compound  symmetry  system  theory  workfunction [eV]
orthorhombic SrCa2Be2ZnSi3  Cmcm  (101) slab  DFT (LDA)  3.57